Formula  Symmetry  System  Method  Remark  Result
gallium aluminum nitride (Ga3AlN4)  P3m1, trigonal  +1% biaxial strain in the (10-10) plane, other dimensions held  BLYP+D3  -  hole effective mass (harmonic mean over directions) 0.509 m₀
Ti2Si3C5  P3m1  +0.8% uniaxial strain along [1-100]  DFT-LDA  doubtful  hole effective mass (harmonic mean over directions) 0.724 m₀
Ge3SiO8  C2, monoclinic  -1.6% biaxial strain in the (010) plane  DFT (PBE)  -  hole effective mass (harmonic mean over directions) 2.860 m₀; energy difference ΔE with respect to the unstrained lattice 1.593 meV/atom; average in-plane normal stress (+ tensile, − compressive) -0.728 GPa
Na3SbSeS3  R3m, rhombohedral  -0.75% biaxial strain in the (0001) plane  r2SCAN meta-GGA  -  hole effective mass (harmonic mean over directions) 0.936 m₀; energy difference ΔE with respect to the unstrained lattice 0.346 meV/atom; average in-plane normal stress (+ tensile, − compressive) -0.310 GPa
ZrSnS3Se  P3m1, trigonal  +0.75% biaxial strain in the (0001) plane  rev-vdW-DF2  -  hole effective mass (harmonic mean over directions) 0.321 m₀
Sc4InGaN6  C2/m  -4.5% biaxial strain in the (001) plane  DFT (PBE)  doubtful  hole effective mass (harmonic mean over directions) 0.397 m₀
indium gallium selenide (In5GaSe6)  -  two-dimensional structure, -0.75% biaxial strain in its plane  DFT (PBEsol)  -  hole effective mass (harmonic mean over directions) 3.157 m₀; energy difference ΔE with respect to the unstrained lattice 0.957 meV/atom; avg. in-plane σ_2D (tension > 0) -0.567 N/m
Bi2Te2Se  -  two-dimensional structure, +1.6% biaxial strain in its plane  r²SCAN+D3(BJ)  -  hole effective mass (harmonic mean over directions) 0.574 m₀; energy difference ΔE with respect to the unstrained lattice 3.548 meV/atom; avg. in-plane σ_2D (tension > 0) 1.253 N/m
gallium aluminum phosphide (GaAl2P3)  P3m1, trigonal  on the lattice of InAl2P3  DFT (PBE)  -  hole effective mass (harmonic mean over directions) 0.247 m₀
Zn3O2S  Imm2, orthorhombic  at 3 GPa  DFT (PBE)  doubtful  hole effective mass (harmonic mean over directions) 0.321 m₀
cesium lead selenide (Cs2PbSe3)  C2/m, monoclinic  at 1.5 GPa  DFT (PBEsol)  -  hole effective mass (harmonic mean over directions) 0.672 m₀
aluminum zirconium oxide (Al2ZrO5)  Cmcm, orthorhombic  -  LAK  -  hole effective mass (harmonic mean over directions) 1.194 m₀
ScAlB2N4  P3m1, trigonal  -  DFT (PBEsol)  -  hole effective mass (harmonic mean over directions) 0.781 m₀
Ga5P2As3  R3m, rhombohedral  -  DFT (PBEsol)  -  hole effective mass (harmonic mean over directions) 0.125 m₀
indium gallium nitride (InGa2N3)  P3m1, trigonal  -  DFT (PBEsol)  -  hole effective mass (harmonic mean over directions) 0.210 m₀
calcium zinc oxide (Ca3ZnO4)  P4/mmm, tetragonal  -  DFT (PBEsol)  doubtful  hole effective mass (harmonic mean over directions) 1.435 m₀
lanthanum yttrium aluminum oxide (La2YAl3O9)  Cmmm, orthorhombic  +2% biaxial strain in the (001) plane  DFT (PBE)  doubtful  hole effective mass (harmonic mean over directions) 0.881 m₀
strontium aluminum zirconium oxide (SrAl2ZrO6)  R32, rhombohedral  -  DFT (PBEsol)  doubtful  hole effective mass (harmonic mean over directions) 1.915 m₀
lead hafnium tin oxide (Pb2HfSnO6)  P4/mmm, tetragonal  -  DFT (PBEsol)  doubtful  hole effective mass (harmonic mean over directions) 1.686 m₀
Zn2SSe  P3m1, trigonal  -  DFT (PBE)  -  hole effective mass (harmonic mean over directions) 0.379 m₀
cadmium zinc chloride (Cd2ZnCl6)  P-3m1, trigonal  -  PBE+D4  doubtful  hole effective mass (harmonic mean over directions) 1.660 m₀
potassium bismuth fluoride (KBiF4)  Cmmm, orthorhombic  -  DFT (PBEsol)  doubtful  hole effective mass (harmonic mean over directions) 2.616 m₀
silver tantalum niobium oxide (Ag2TaNbO6)  R3, rhombohedral  -  DFT (PBE)  -  hole effective mass (harmonic mean over directions) 1.807 m₀
AgSbNCl  R3m, rhombohedral  -  DFT (PBE)  -  hole effective mass (harmonic mean over directions) 0.622 m₀